Calculated properties

bond cleavage in SiH4* to yield SiH3* and H* on Mo(321) with an acetylacetonate adlayer of 1.8 ligands nm⁻², 1.67 nm² cell, acac: acetylacetonate by RPBE//rev-vdW-DF2 (remark: the layer has a lower arrangement that the search missed; the clean surface's value is doubtful; the clean surface's cell may differ in width) -> difference in gas-referenced transition-state energy between the covered and clean surfaces (covered − clean) 0.89 eV
slab model of the orthorhombic Pca21 HfO2 (011) surface (free-standing, 8 cation layers), polar axis c, at +1.5% biaxial strain, with 1 × (OH⁻ added on the positive face and H⁺ added on the negative face) per 38 Å² cell by PBEsol on r2SCAN+rVV10 geometries (remark: not checked against measurements; the bare film is only metastable) -> reaction energy relative to the bare film per pair of charges added to the surfaces, with uptake of H2O (negative if favorable) -2.541 eV
exchange reaction WHBr4(g) + BH3(g) → WH2Br3(g) + BH2Br(g) by ωB97X-D3(BJ) -> S(products) − S(reactants) at 298 K and 1 bar 31.9 J/(mol K), ZPE contribution to the enthalpy of reaction 0.4 kJ/mol
gas-phase dissociative electron attachment e⁻ + Ti(NMe2)(OH)3 → Ti(NMe2)(OH)2 + OH⁻ by CCSD(T)//ωB97X-D3(BJ) (remark: not checked against measurements) -> reaction threshold energy from thermochemistry at 0 K 2.92 eV
SiH2Cl2* → SiH2Cl* + Cl* on I-precovered, Si-terminated TaSi2(10-12) (6.5 I/nm²), 1.53 nm² cell by optB88-vdW//rev-vdW-DF2 (remark: the same calculation in rev-vdW-DF2 missed its lab check on clean surfaces' barriers; the surface itself rearranges; an adsorbed state may be short-lived; the layer rearranges into a higher form than its reference, and a lower one may exist; the search may have missed a lower arrangement of the layer) -> reverse reaction barrier with respect to separately adsorbed products 0.66 eV
amorphous oxide with a metal composition of In:Ga:Zn = 5:1:3, Zn atom (bonded to 4 O; 2.95 Å from the defect) at interstitial H (charge -1; as a hydroxyl; nearest metals In at 2.3 Å, Zn at 2.5 Å, In at 2.5 Å, In at 2.7 Å and Zn at 3.0 Å) by LAK on r2SCAN geometries (remark: such values missed their lab check; a learned potential made the glass; metals trap two of the electrons, and in HSE06 such forms are almost never as stable as charge +1; includes a lasting rearrangement of the glass) -> C_Q(⁶⁷Zn) -18.0 MHz
low-density a-InGaZnO4 model with ρ = 5.24 g·cm⁻³, Ga atom (with a share of the trapped electrons; neighbours O at 1.88, 1.89 and 1.93 Å; nearest metal Ga at 2.56 Å; 1.48 Å from the defect) at an O vacancy with one H 2.8 Å away (charge -1; as H on metal; the missing O was bonded to 2 Ga and 2 Zn; the metals nearest to the vacant site are Ga at 1.5 Å, Ga at 1.6 Å, Zn at 2.5 Å, Zn at 2.8 Å and Ga at 3.6 Å) by DFT-r2SCAN (remark: a learned potential made the glass; metals trap two of the electrons, and in HSE06 such forms are almost never as stable as charge +1) -> additional s electron count in the atom's sphere compared with its defect-free value 0.09
tetragonal rutile SnO2, indium–nitrogen complex (In_Sn–N_O), charge +3, C1 symmetry, local vibrational mode: the 2nd highest of 2 found about its light atoms, an asymmetric O-N-O stretch by DFT-r2SCAN (remark: its lab check passed, but had no case like this) -> Δω_harm (¹⁴N → ¹⁵N at the defect N) -15.7 1/cm, harmonic isotopic shift on replacing ¹⁶O with ¹⁸O at a site 1.38 Å from the defect's N -10.0 1/cm
zircon (ZrSiO4), yttrium–yttrium complex (Y_Zr–Y_Zr), charge -1, spin 1/2, about Cs symmetry by DD-PBE0 on HSE06 geometries -> combined contribution of all oxygen atoms to the net spin magnetisation 1.03 electrons, combined contribution of all silicon atoms to the net spin magnetisation -0.01 electrons, combined contribution of all yttrium atoms to the net spin magnetisation -0.01 electrons, combined contribution of all zirconium atoms to the net spin magnetisation 0.00 electrons
otherwise clean InP(001) 2×4 surface with mixed dimers, reaction AsH2C(CH3)3(g) + Cl* → AsHC(CH3)3* + HCl(g) (exchange with a surface group; the molecule's H atom bonds to the surface group's Cl atom, and the rest of the molecule stays on the surface) at a surface In atom, a neighbouring P bears H, 2.77 nm² cell by HSE06-D3(BJ)//r2SCAN+rVV10 (remark: not checked against measurements; a higher saddle may lie on the way; the barrier may be largely the molecule's release from another site) -> energy barrier relative to the adsorbed reactants 1.86 eV, energy of the activated complex with the isolated reactants taken as zero 0.72 eV, Ea,rev (from adsorbed products) 0.17 eV, overall energy barrier including desorption (largest rise from any state to a subsequent one) 1.92 eV
amorphous In-Zn oxide (In:Zn = 2:1), Zn atom (bonded to 4 O; to 5 O without the defect; 2.46 Å from the defect) at an O vacancy holding two H (charge 0; as two H on metals; the missing O was bonded to 3 In and 1 Zn; nearest metals In at 2.0 Å, In at 2.1 Å, In at 2.4 Å, Zn at 2.7 Å and In at 3.3 Å) by HSE06 on r2SCAN geometries (remark: such values missed their lab check; a learned potential made the glass) -> C_Q(⁶⁷Zn) 30.7 MHz
V_O near the SiO2/Al0.25Ga0.75N interface on the polar faces of Al0.25Ga0.75N, 1.0 Å into the amorphous SiO2 from interface 1, the metal face, (0001), of Al0.25Ga0.75N against SiO2, at a site bonded to 1 Al + 1 Si by HISS (remark: one site in one model; the same calculation in HSE06 missed its lab check) -> trap energy ET − EV for the 0/-2 transition, with respect to the Al0.25Ga0.75N valence band 4.47 eV
silanol-terminated SiO2 (α-cristobalite, (101) face) with 4.9 single ≡Si–OH sites per nm², Sb atom (in C6H18ClGaSbSi2; bonded to Ga and 2 Si) of the adsorbed product of the step O-GaCl2* + Sb(SiMe3)3 → O-GaCl(Sb(SiMe3)2)* + SiMe3Cl (earlier: GaCl3 monomer binds at O-H and loses Cl as HCl), coverage 0.61 per nm² by r2SCAN ΔSCF on r2SCAN+rVV10 geometries (remark: not checked against measurements; the product may have lower forms; less sure, as electrons probably drifted into a level that the hole pulls down) -> core-level Sb 3d5/2 binding-energy shift (relative to Sb bonded to 3 Si in gaseous Sb(SiMe3)3) 0.41 eV, final-state (screening) part of the Sb 3d5/2 shift (relative to Sb bonded to 3 Si in gaseous Sb(SiMe3)3) -0.61 eV
hexagonal La2O3 (space group P-3m1, trigonal), chromium at the lanthanum position (Cr_La), charge -1, spin 2, about C1 symmetry, nucleus: La with 7 O at 2.34 to 2.96 Å, 3.98 Å from the atom with the most spin by r2SCAN on HSE06 geometries -> spin density integrated over the atom's Voronoi cell 0.004 electrons
single interstitial Ta atom in a-In2O3, charge +5, Fermi level at mid-gap, mean over cells' lowest sites by DD-PBE0 on r2SCAN geometries (remark: not checked against measurements; a learned potential made the glass) -> solution energy relative to a free tantalum atom -18.33 eV
Ta (space group P4_2/mnm, tetragonal), B–vacancy complex, the lowest of the inequivalent Ta sites, B next to 10 Ta by DFT-r2SCAN -> shortest boron-tantalum distance 2.46 Å, off-center displacement of B from the vacancy at the nearest ideal Ta site 0.47 Å